A phosphorus-for-silicon substitution complexed with the carbon vacancy in 4H-CSi (P6<sub>3</sub>mc) (4H polytype, q = 0, S = 1/2, kk configuration on C and Si sites, near-Cs symmetry) was studied in DD-PBE0 on HSE06 geometries, where its net spin magnetization summed over all C sites equals 0.29 electrons, its net spin magnetization summed over all P sites equals 0.03 electrons and its net spin magnetization summed over all Si sites equals 0.68 electrons.